Crystal & Space group & Method & Remark & ΔE_mix vs. C2 Ba3SrHf2S8 and C2 Ba3SrHf2Se8 [meV atom⁻¹] \\
\hline
triclinic Ba3SrHf2SeS7 & P1 & DFT-LDA & doubtful: it includes the strain energy of another functional's geometry & 9.601 \\